First-principles data

1. bixbyite In2O3 (Ia-3), Se on O's site, charge +2, atom: O with 1 Se at 1.84 Å and 2 In at 2.26 Å, 1.8 Å from the defect: DFT-r2SCAN ground-state q_Bader(O) -1.11 e, O Bader charge variation ΔQ with respect to the perfect lattice 0.18 e
2. alpha-Al2O3 (R-3c, no. 167), O_{i}–O_{i}, charge state 0: DFT-r2SCAN mean QTAIM charge q(O) of 2 atoms 1.3 Å from the centre of the defect -0.86 e, mean QTAIM charge q(O) of 2 atoms 1.6 Å from the centre of the defect -0.86 e, mean QTAIM charge q(Al) of 2 atoms 1.8 Å from the centre of the defect 2.50 e, mean QTAIM charge q(Al) of 2 atoms 2.5 Å from the centre of the defect 2.50 e, mean QTAIM charge q(O) of 2 atoms 2.6 Å from the centre of the defect -1.64 e, mean QTAIM charge q(O) of 2 atoms 3.2 Å from the centre of the defect -1.66 e
3. ordered Hf0.5Zr0.5O2 (Pc, no. 7), Mg_{Hf}–N_{O}, polar orthorhombic phase, Hf and Zr in alternate (001) planes, charge +3, on the O site with 2 Hf at 2.04 to 2.13 Å and 1 Zr at 2.17 Å, atom: O with 1 N at 1.27 Å, 1 Mg at 2.16 Å and 1 Zr at 2.43 Å, 1.3 Å from the defect: DFT-r2SCAN ground-state q_Bader(O) -0.69 e, O Bader charge variation ΔQ with respect to the perfect lattice 0.63 e
4. β-Si3N4 (0001) with surface densities of 6.0 nm⁻² for NH2 and 6.0 nm⁻² for NH, O atom (in C8H8O2Ru; bonded to C; one of 2 alike) of the adsorbed product of the step Ru(chd)(CO)3 → Ru(chd)(CO)2* + CO (chd = 1,3-cyclohexadiene), adsorbate coverage of 0.67 per nm²: r2SCAN on r2SCAN+rVV10 geometries (remark: the product may have lower forms) ground-state partial charge on O from Bader analysis -1.19 e, net Bader charge of the core-ionized oxygen atom, core-hole charge included -0.70 e, Bader electrons gained by the adsorbate upon core-hole creation (overestimates the charge transfer) 0.13, spread of initial-state O 1s binding-energy shifts over like sites (maximum minus minimum) 0.09 eV
5. bare (110)-oriented surface of rutile-structured TiO2, surface O atom (bonded to 2 Ti, and to Hf of the adsorbate; level with the adsorbate-free surface's top heavy atom; one of 2 alike) beside the adsorbed product of the step Hf(NMe2)4 → Hf(NMe2)3* + NMe2*, adsorbate coverage of 0.87 per nm²: r2SCAN on r2SCAN+rVV10 geometries (remark: the product may have lower forms) ground-state partial charge on O from Bader analysis -1.21 e, net Bader charge of the core-ionized oxygen atom, core-hole charge included -0.78 e
6. hexagonal GaN, O_{N}–F_{i}, charge 0, atom: O with 3 Ga at 1.86 to 1.96 Å and 1 F at 2.22 Å, part of the defect: DFT-r2SCAN ground-state q_Bader(O) -1.31 e
7. hydroxylated m-ZrO2(-111) at a bridging OH coverage of 4.5 nm⁻², surface O atom (bonded to H and Zr; accepting an H bond from O; 0.4 Å above the adsorbate-free surface's top heavy atom) beside intact adsorbed acetic acid, adsorbate coverage of 0.75 per nm²: r2SCAN on r2SCAN+rVV10 geometries (remark: at best metastable, as a reacted form is lower; a bond of the surface opens) ground-state partial charge on O from Bader analysis -1.27 e, net Bader charge of the core-ionized oxygen atom, core-hole charge included -0.82 e
8. monoclinic HfO2 (P2_1/c, no. 14), Sn_{Hf}–O_{i}, charge +2, atom: O with 2 O at 1.46 to 1.51 Å and 2 Hf at 2.26 to 2.60 Å, part of the defect: DFT-r2SCAN ground-state q_Bader(O) -0.15 e
9. amorphous SiO2 with 4.1 OH per nm², surface O atom (bonded to Si, and to Ta of the adsorbate; level with the adsorbate-free surface's top heavy atom; one of 2 alike) beside the adsorbed product of the step O-H* + O-TaCl4* → (O)2TaCl3* + HCl (earlier: TaCl5 binds at O-H and loses Cl as HCl), coverage 0.69 per nm²: r2SCAN on r2SCAN+rVV10 geometries (remark: one small patch, and a learned potential made the glass; the surface is metastable, as it has a lower form; the product may have lower forms) ground-state partial charge on O from Bader analysis -1.35 e, net Bader charge of the core-ionized oxygen atom, core-hole charge included -0.81 e, spread of initial-state O 1s binding-energy shifts over like sites (maximum minus minimum) 0.31 eV
10. MIM structure with a monoclinic ZrO2(010) dielectric, TiN(001) electrodes and 5.5 × 10¹⁴ cm⁻² of excess O, O atom (bonded to 2 Ti at 1.99 to 2.14 Å and 2 Zr at 2.17 to 2.23 Å; 1.8 Å into the monoclinic ZrO2(010) from the electrode's outer plane) in a stack: DFT-r2SCAN (remark: one small model of the interface) Bader partial charge q of oxygen (ground state) -1.26 e, electron gain on the core-hole atom in bands within about 1 eV of the Fermi level 0.00
11. fluorinated wurtzite ZnO(10-10), with 11.9 F per nm², surface O atom (bonded to 4 Zn; 2.6 Å below the surface's top heavy atom; one of 4 alike): r2SCAN on r2SCAN+rVV10 geometries (remark: the surface is metastable, as it has a lower form) ground-state partial charge on O from Bader analysis -1.25 e, net Bader charge of the core-ionized oxygen atom, core-hole charge included -0.80 e
12. ZnGaInO4 (P2/m, no. 10), F_{O}–F_{i}, Ga/Zn row ordering, q = 0, O site with 2 Ga neighbors at 1.89–1.90 Å and 2 Zn neighbors at 1.99–2.34 Å: DFT-r2SCAN mean QTAIM charge q(O) of 2 atoms 2.9 Å from the centre of the defect -1.30 e, O Bader charge (one atom, 3.1 Å from the defect center) -1.30 e, O Bader charge (one atom, 3.2 Å from the defect center) -1.30 e, Zn Bader charge (one atom, 3.2 Å from the defect center) 1.38 e, mean QTAIM charge q(O) of 2 atoms 3.3 Å from the centre of the defect -1.30 e, O Bader charge (one atom, 3.8 Å from the defect center) -1.30 e